AuSn$_3$Se$_2$(101) slab [I4/mmm, No. 139], half a layer of Sn termination above Se, Sn and Au / r2SCAN+rVV10 / work function 4.4 eV
Zr$_5$Ga(001) slab [Cmmm, No. 65], Zr$_2$Ga termination above 3 Zr / DFT-r2SCAN / work function 3.5 eV